Calculated properties

We ran AMSET without the carriers' screening of phonons (r2SCAN's bands fitted to HSE06's, with spin-orbit coupling) on BeGeAs2 [I-42d] and found that its mobility of holes at 600 K by AMSET is 213 cm²/(V s), its peak power factor with holes at 600 K by AMSET is 47.1 μW/(cm K²), its Seebeck coefficient with 10¹⁹ holes per cm³ at 600 K by AMSET is 357 μV/K, its peak figure of merit with holes at 600 K for an assumed lattice is 1.28, its mobility of holes at 600 K by AMSET along the second-best axis is 217 cm²/(V s) and its rate at which polar phonons scatter holes in the pure crystal at 600 K is 17.8 per ps.

When Cu2SiS3 [Cmc21] (temperature: 600, carriers: holes, doping: 19) is calculated with AMSET, without screening, in r2SCAN with spin-orbit coupling, the mobility of holes at 600 K by AMSET is 29 cm²/(V s), the Seebeck coefficient with 10¹⁹ holes per cm³ at 600 K by AMSET is 420 μV/K and the peak power factor with holes at 600 K by AMSET is 12.8 μW/(cm K²).

We ran AMSET without the carriers' screening of phonons (r2SCAN's bands fitted to HSE06's, with spin-orbit coupling) on monoclinic SnSi2Te6 [C2/c] and found that its mobility of holes at 600 K by AMSET is 32 cm²/(V s), its peak power factor with holes at 600 K by AMSET is 5.2 μW/(cm K²), its Seebeck coefficient with 10¹⁹ holes per cm³ at 600 K by AMSET is 298 μV/K, its peak figure of merit with holes at 600 K for an assumed lattice is 0.27, its mobility of holes at 600 K by AMSET along the second-best axis is 25 cm²/(V s) and its rate at which polar phonons scatter holes in the pure crystal at 600 K is 88.0 per ps.

We ran AMSET without the carriers' screening of phonons (r2SCAN's bands fitted to HSE06's, with spin-orbit coupling) on Si3As4 [P-43m] and found that its mobility of holes at 600 K by AMSET is 112 cm²/(V s), its peak power factor with holes at 600 K by AMSET is 135.7 μW/(cm K²), its Seebeck coefficient with 10¹⁹ holes per cm³ at 600 K by AMSET is 515 μV/K, its peak figure of merit with holes at 600 K for an assumed lattice is 2.88, its mobility of holes at 600 K by AMSET along the second-best axis is 112 cm²/(V s) and its rate at which polar phonons scatter holes in the pure crystal at 600 K is 14.3 per ps.

We ran AMSET without the carriers' screening of phonons (r2SCAN's bands fitted to HSE06's, with spin-orbit coupling) on Sn2P2S6 [P21/c] and found that its mobility of holes at 600 K by AMSET is 4 cm²/(V s), its peak power factor with holes at 600 K by AMSET is 4.1 μW/(cm K²), its Seebeck coefficient with 10¹⁹ holes per cm³ at 600 K by AMSET is 444 μV/K, its peak figure of merit with holes at 600 K for an assumed lattice is 0.22, its mobility of holes at 600 K by AMSET along the second-best axis is 3 cm²/(V s) and its rate at which polar phonons scatter holes in the pure crystal at 600 K is 491.2 per ps.

We ran AMSET without the carriers' screening of phonons (r2SCAN's bands fitted to HSE06's, with spin-orbit coupling) on RuGa2 [Fddd] and found that its mobility of holes at 600 K by AMSET is 204 cm²/(V s), its peak power factor with holes at 600 K by AMSET is 27.1 μW/(cm K²), its Seebeck coefficient with 10¹⁹ holes per cm³ at 600 K by AMSET is 205 μV/K, its peak figure of merit with holes at 600 K for an assumed lattice is 0.53, its mobility of holes at 600 K by AMSET along the second-best axis is 152 cm²/(V s) and its rate at which polar phonons scatter holes in the pure crystal at 600 K is 41.4 per ps.

We ran AMSET without the carriers' screening of phonons (r2SCAN's bands fitted to HSE06's, with spin-orbit coupling) on Sc3InS6 [C2/c] (temperature: 600, bands: hse06, carriers: holes, doping: 19) and found that its mobility of holes at 600 K by AMSET is 5 cm²/(V s), its mobility of holes at 600 K by AMSET along the second-best axis is 4 cm²/(V s), its share of polar phonons in the pure crystal's scattering of holes at 600 K is 97 %, its rate at which polar phonons scatter holes in the pure crystal at 600 K is 273.6 per ps, its mobility with 10¹⁹ holes per cm³ at 600 K by AMSET is 5 cm²/(V s) and its conductivity with 10¹⁹ holes per cm³ at 600 K by AMSET is 8 S/cm.

We ran AMSET without the carriers' screening of phonons (r2SCAN's bands fitted to HSE06's, without spin-orbit coupling) on monoclinic Ga2Ag2TeS3 [C2] (temperature: 600, bands: hse06, carriers: holes, doping: 19) and found that its mobility of holes at 600 K by AMSET is 4 cm²/(V s), its mobility of holes at 600 K by AMSET along the second-best axis is 4 cm²/(V s), its share of polar phonons in the pure crystal's scattering of holes at 600 K is 88 %, its rate at which polar phonons scatter holes in the pure crystal at 600 K is 215.4 per ps, its mobility with 10¹⁹ holes per cm³ at 600 K by AMSET is 4 cm²/(V s) and its conductivity with 10¹⁹ holes per cm³ at 600 K by AMSET is 6 S/cm.

We ran AMSET without the carriers' screening of phonons (r2SCAN's bands fitted to HSE06's, with spin-orbit coupling) on Ba3BiN [P63/mmc] and found that its mobility of holes at 600 K by AMSET is 27 cm²/(V s), its peak power factor with holes at 600 K by AMSET is 4.5 μW/(cm K²), its Seebeck coefficient with 10¹⁹ holes per cm³ at 600 K by AMSET is 274 μV/K, its peak figure of merit with holes at 600 K for an assumed lattice is 0.22, its mobility of holes at 600 K by AMSET along the second-best axis is 32 cm²/(V s) and its rate at which polar phonons scatter holes in the pure crystal at 600 K is 186.4 per ps.

We ran AMSET without the carriers' screening of phonons (r2SCAN's bands fitted to HSE06's, with spin-orbit coupling) on Li2SnSe3 [Cc] and found that its mobility of holes at 600 K by AMSET is 4 cm²/(V s), its peak power factor with holes at 600 K by AMSET is 2.9 μW/(cm K²), its Seebeck coefficient with 10¹⁹ holes per cm³ at 600 K by AMSET is 404 μV/K, its peak figure of merit with holes at 600 K for an assumed lattice is 0.15, its mobility of holes at 600 K by AMSET along the second-best axis is 2 cm²/(V s) and its rate at which polar phonons scatter holes in the pure crystal at 600 K is 302.1 per ps.

When monoclinic Mg2Ge2As3P [C2] is calculated with AMSET without the carriers' screening of phonons (r2SCAN's bands fitted to HSE06's, with spin-orbit coupling), the mobility of holes at 600 K by AMSET is 68 cm²/(V s), the peak power factor with holes at 600 K by AMSET is 21.1 μW/(cm K²), the Seebeck coefficient with 10¹⁹ holes per cm³ at 600 K by AMSET is 345 μV/K, the peak figure of merit with holes at 600 K for an assumed lattice is 0.64, the mobility of holes at 600 K by AMSET along the second-best axis is 59 cm²/(V s) and the rate at which polar phonons scatter holes in the pure crystal at 600 K is 45.3 per ps.

When RhTe6Br3 [R-3c] is calculated with AMSET without the carriers' screening of phonons (r2SCAN's bands fitted to HSE06's, with spin-orbit coupling), the mobility of holes at 600 K by AMSET is 10 cm²/(V s), the peak power factor with holes at 600 K by AMSET is 7.3 μW/(cm K²), the Seebeck coefficient with 10¹⁹ holes per cm³ at 600 K by AMSET is 396 μV/K, the peak figure of merit with holes at 600 K for an assumed lattice is 0.35, the mobility of holes at 600 K by AMSET along the second-best axis is 9 cm²/(V s) and the rate at which polar phonons scatter holes in the pure crystal at 600 K is 205.3 per ps.